PBEsol gives langasite-type Fe$_3$Sr$_3$Si$_2$SbO$_{14}$ (up-up-down magnetic order) a net spin moment of 0.22 μ_B/atom. PBEsol gives Mo$_2$Au$_2$O$_7$ [P$\bar{1}$] a cell volume per atom of 15.1 Å^3/atom. LDA (VWN) predicts that PtTiTe$_4$ [P2/m] has a DOS within ~0.2 eV of E$_F$ of 0.660 states/eV per atom. r2SCAN+D3(BJ) predicts that Al$_3$GaSbPAs$_2$ [Imm2] (Imm2-ordered, unlike-pair fraction 100%) has a calculated band-gap energy of 0.90 eV. HSE06 gives Al$_3$Cu$_3$Ir [R3m] a formation energy per atom of -0.26 eV/atom. r²SCAN gives HMnOI [Pmc2$_1$] (biaxially strained by -3% in the (010) plane) a net spin moment of 0.00 μ_B/atom. PBEsol predicts that AlInPSb [P$\bar{4}$m2] has an arithmetic mean of the Voigt and Reuss shear moduli of 28.89 GPa, a Young's modulus (Voigt–Reuss–Hill average) of 74.59 GPa, an elastic stiffness c11 of 103.7 GPa, an elastic stiffness c12 of 30.56 GPa, an elastic stiffness c13 of 45.57 GPa and an elastic stiffness c33 of 84.66 GPa. PBEsol gives Ni2Si [Fm-3m] a formation energy per atom of -0.41 eV/atom. Experimentally, Ni2Si (Pnma) has a formation enthalpy of -140.7 kJ/mol (298 K).